crystal; space group; system; method; net spin moment of the cell [μB]; largest spin moment on one atom [μB]
ilmenite-type lithium metaniobate; R3̄, rhombohedral; hydrogen replacing oxygen (H_O), 1-in-24 replacement; DFT-PBEsol; 1; 0.211